First-principles data

amorphous InGaZnO4 of low density (5.24 g/cm³), In atom (bonded to 6 O; to 5 O without the defect; 2.85 Å from the defect) at interstitial H (charge -1; as a hydroxyl; nearest metals Zn at 2.5 Å, Ga at 2.7 Å, In at 2.9 Å, Ga at 3.3 Å and Ga at 3.6 Å) by HSE06 on r2SCAN geometries (remark: such values missed their lab check, which had only other elements; a learned potential made the glass; metals trap two of the electrons, and in HSE06 such forms are almost never as stable as charge +1; includes a lasting rearrangement of the glass) -> quadrupole coupling C_Q of ¹¹⁵In 196 MHz